First-principles data

LDA on r2SCAN+rVV10 geometries predicts that a ZrO2(100) thin-film capacitor (tetragonal P42/nmc polymorph) with Ta-terminated TaN(111) electrodes at zero bias (short circuit) (8 cation planes thick, clamped to the polar phase's lattice, pseudocubic indices, fourfold axis in the plane along the polar phase's long axis, rock-salt TaN strained to fit the film, abrupt single-domain model) (remark: not checked against measurements; an electrode reconstructed; a band edge may be pinned at the Fermi level; an electrode reconstructed in the reference capacitor) has a part of the energy relative to the polar capacitor that comes from the two interfaces and the field of -0.36 J/m².